First-principles data

## ZnInGaO4 [R3m], Be on the Ga site (Be_Ga), ordered host, defect charge +1, carrier scattering of phonons omitted, direction-averaged
r2SCAN + T-matrix and Boltzmann transport results
remark: this method missed its lab check on dopants that give free carriers; the defect's scattering is probably a little low; the real, disordered material conducts heat much less well
lattice thermal conductivity (LTC) with 1 × 10^17 defects/cm^3 at room temperature: 24.0 W/(m·K)
lattice thermal conductivity at room temperature for a defect concentration of 1 × 10¹⁸ cm⁻³: 23.8 W/(m·K)
lattice thermal conductivity at room temperature for a defect concentration of 1 × 10¹⁹ cm⁻³: 22.7 W/(m·K)
lattice thermal conductivity κL (300 K, 1e20 defects/cm³): 17.9 W/(m·K)
κ_lat(300 K) at a defect concentration of 1×10²¹ cm⁻³: 10.3 W/(m·K)

## BN [F-43m], Ti interstitial defect (Ti_i), neutral charge state
HSE06 (partly with r2SCAN force constants) + T-matrix and Boltzmann transport results
remark: the same calculation in r2SCAN missed its lab check; from a small supercell, whose images affect the defect strongly
lattice thermal conductivity (LTC) with 1 × 10^17 defects/cm^3 at room temperature: 900 W/(m·K)
lattice thermal conductivity at room temperature for a defect concentration of 1 × 10¹⁸ cm⁻³: 863 W/(m·K)
lattice thermal conductivity at room temperature for a defect concentration of 1 × 10¹⁹ cm⁻³: 656 W/(m·K)
lattice thermal conductivity κL (300 K, 1e20 defects/cm³): 294 W/(m·K)
κ_lat(300 K) at a defect concentration of 1×10²¹ cm⁻³: 98.6 W/(m·K)

## AlSb [F-43m], Zr on the Al site (Zr_Al), N_defect = 1e20 cm^-3, charge state +1, free-carrier scattering omitted
r2SCAN + T-matrix and Boltzmann transport results
remark: this method missed its lab check on dopants that give free carriers
κL (300 K, defect mass perturbation only): 41.2 W/(m·K)

## β-Si3N4 [P63/m], P interstitial defect (P_i), 1 × 10²⁰ cm⁻³ defects in the +2 charge state, 1 unpaired electron each, excluding scattering by free carriers
HSE06 (partly with r2SCAN force constants) + T-matrix and Boltzmann transport results
remark: the same calculation in r2SCAN missed its lab check on dopants that give free carriers; the defect's scattering is probably a little low; leaves out scattering by the defect's spin or reorientation; this method makes the pure crystal's conductivity far too high
κL (⊥ c, 300 K): 77.6 W/(m·K)
κph(300 K) along c: 151 W/(m·K)

## rutile SnO2 [P42/mnm], Fe on Sn's site, charge -1, 5 unpaired electrons, no free-carrier scattering, 1e20 defects/cm³
r2SCAN + T-matrix and Boltzmann transport results
remark: this method missed its lab check on dopants that give free carriers; the defect's scattering is probably a little low; leaves out scattering by the defect's spin or reorientation
κL (⊥ c, 300 K): 37.7 W/(m·K)
κph(300 K) along c: 54.5 W/(m·K)

## 3C-SiC, Ca on the C site (Ca_C), defect charge +2, Ca in a relaxed off-site position, scattering by free carriers excluded
PBEsol (partly with r2SCAN force constants) + T-matrix and Boltzmann transport results
remark: the same calculation in r2SCAN missed its lab check on dopants that give free carriers; the defect's scattering is probably a little low; may not be converged in the phonon mesh; from a small supercell, whose images affect the defect strongly
lattice thermal conductivity (LTC) with 1 × 10^17 defects/cm^3 at room temperature: 479 W/(m·K)
lattice thermal conductivity at room temperature for a defect concentration of 1 × 10¹⁸ cm⁻³: 454 W/(m·K)
lattice thermal conductivity at room temperature for a defect concentration of 1 × 10¹⁹ cm⁻³: 342 W/(m·K)
lattice thermal conductivity κL (300 K, 1e20 defects/cm³): 168 W/(m·K)

## diamond (C), F interstitial defect (F_i), N_defect = 1e20 cm^-3, charge state -1, free-carrier scattering omitted
HSE06 (partly with r2SCAN force constants) + T-matrix and Boltzmann transport results
remark: the same calculation in r2SCAN missed its lab check on dopants that give free carriers; may not be converged in the phonon mesh; from a small supercell, whose images affect the defect strongly; rough, as an atom is too loosely held to be harmonic
kL (T = 300 K, boundary scattering length 20 nm): 66.8 W/(m·K)
kL (T = 300 K, boundary scattering length 100 nm): 205 W/(m·K)
kL (T = 300 K, boundary scattering length 1000 nm): 550 W/(m·K)

## zinc blende GeSi [F-43m], Au on the Si site (Au_Si), modeled as ordered, charge state q = +1, no phonon scattering by electrons or holes
PBEsol (partly with r2SCAN force constants) + T-matrix and Boltzmann transport results
remark: the same calculation in r2SCAN missed its lab check on dopants that give free carriers; rough, as its electronic state depends on the k-points; the real, disordered material conducts heat much less well; the force constants are rough
lattice thermal conductivity (LTC) with 1 × 10^17 defects/cm^3 at room temperature: 104 W/(m·K)
lattice thermal conductivity at room temperature for a defect concentration of 1 × 10¹⁸ cm⁻³: 84.0 W/(m·K)
lattice thermal conductivity at room temperature for a defect concentration of 1 × 10¹⁹ cm⁻³: 51.1 W/(m·K)
lattice thermal conductivity κL (300 K, 1e20 defects/cm³): 18.4 W/(m·K)

## ZnTe [F-43m], B on Zn's site, charge +1, no free-carrier scattering
PBEsol (partly with r2SCAN force constants) + T-matrix and Boltzmann transport results
remark: the same calculation in r2SCAN missed its lab check on dopants that give free carriers; the defect's scattering is probably a little low
lattice thermal conductivity (LTC) with 1 × 10^17 defects/cm^3 at room temperature: 21.6 W/(m·K)
lattice thermal conductivity at room temperature for a defect concentration of 1 × 10¹⁸ cm⁻³: 21.5 W/(m·K)
lattice thermal conductivity at room temperature for a defect concentration of 1 × 10¹⁹ cm⁻³: 20.9 W/(m·K)
lattice thermal conductivity κL (300 K, 1e20 defects/cm³): 16.7 W/(m·K)
κ_lat(300 K) at a defect concentration of 1×10²¹ cm⁻³: 7.46 W/(m·K)

## wurtzite GaN, Pb on the Ga site (Pb_Ga), direction-averaged, q = -1, n_def = 1e20 cm⁻³, carrier-phonon scattering not included
HSE06 (partly with r2SCAN force constants) + T-matrix and Boltzmann transport results
remark: the same calculation in r2SCAN missed its lab check on dopants that give free carriers
κL (300 K, defect mass perturbation only): 107 W/(m·K)

## alpha-Al2O3, Pt on the Al site (Pt_Al), off-centre Pt configuration, q = -3, n_def = 1 × 10^20 cm^-3, phonon–electron scattering omitted, directional avg.
r2SCAN + T-matrix and Boltzmann transport results
remark: this method missed its lab check on dopants that give free carriers; the defect's scattering is probably a little low; may not be converged in the phonon mesh
κ_lat at room temperature with the defect modeled as a pure force-constant perturbation: 24.0 W/(m·K)

## tetragonal GeO2, Al interstitial defect (Al_i), q = +3, without phonon-carrier scattering, orientational average
PBEsol (partly with r2SCAN force constants) + T-matrix and Boltzmann transport results
remark: the same calculation in r2SCAN missed its lab check on dopants that give free carriers; the defect's scattering is probably a little low
lattice thermal conductivity (LTC) with 1 × 10^17 defects/cm^3 at room temperature: 44.9 W/(m·K)
lattice thermal conductivity at room temperature for a defect concentration of 1 × 10¹⁸ cm⁻³: 44.5 W/(m·K)
lattice thermal conductivity at room temperature for a defect concentration of 1 × 10¹⁹ cm⁻³: 41.3 W/(m·K)
lattice thermal conductivity κL (300 K, 1e20 defects/cm³): 27.6 W/(m·K)
κ_lat(300 K) at a defect concentration of 1×10²¹ cm⁻³: 11.3 W/(m·K)

## wurtzite AlN [P63mc], Co on the Al site (Co_Al), q = +1, S = 5/2, without phonon–carrier scattering, n_def = 1×10²⁰ cm⁻³
PBEsol (partly with r2SCAN force constants) + T-matrix and Boltzmann transport results
remark: the same calculation in r2SCAN missed its lab check on dopants that give free carriers; the defect's scattering is probably a little low; leaves out scattering by the defect's spin or reorientation
κL (⊥ c, 300 K): 171 W/(m·K)
κph(300 K) along c: 164 W/(m·K)

## beta-Ga2O3, Sr on the Ga site (Sr_Ga), direction-averaged, octahedral Ga position, defect charge -1, carrier scattering of phonons omitted
PBEsol (partly with r2SCAN force constants) + T-matrix and Boltzmann transport results
remark: the same calculation in r2SCAN missed its lab check on dopants that give free carriers; the defect's scattering is probably a little low
lattice thermal conductivity (LTC) with 1 × 10^17 defects/cm^3 at room temperature: 17.0 W/(m·K)
lattice thermal conductivity at room temperature for a defect concentration of 1 × 10¹⁸ cm⁻³: 16.9 W/(m·K)
lattice thermal conductivity at room temperature for a defect concentration of 1 × 10¹⁹ cm⁻³: 16.2 W/(m·K)
lattice thermal conductivity κL (300 K, 1e20 defects/cm³): 12.8 W/(m·K)
κ_lat(300 K) at a defect concentration of 1×10²¹ cm⁻³: 6.72 W/(m·K)

## periclase (MgO), Re on the Mg site (Re_Mg), N_defect = 1e20 cm^-3, charge state -1, free-carrier scattering omitted
HSE06 (partly with r2SCAN force constants) + T-matrix and Boltzmann transport results
remark: the same calculation in r2SCAN missed its lab check on dopants that give free carriers
κL (300 K, defect mass perturbation only): 42.3 W/(m·K)

## diamond-cubic Ge [Fd-3m], Er on Ge's site, charge +1, Er relaxed off the site, no free-carrier scattering
r2SCAN + T-matrix and Boltzmann transport results
remark: this method missed its lab check on dopants that give free carriers; rough, as its electronic state depends on the k-points; sensitive to a small gap between the defect's levels; its structure depends on the supercell's size
lattice thermal conductivity (LTC) with 1 × 10^17 defects/cm^3 at room temperature: 60.0 W/(m·K)
lattice thermal conductivity at room temperature for a defect concentration of 1 × 10¹⁸ cm⁻³: 57.2 W/(m·K)
lattice thermal conductivity at room temperature for a defect concentration of 1 × 10¹⁹ cm⁻³: 45.7 W/(m·K)
lattice thermal conductivity κL (300 K, 1e20 defects/cm³): 23.3 W/(m·K)